AgAlTe2 (P42/m) / TPSS / electron band mass: 1.26 m₀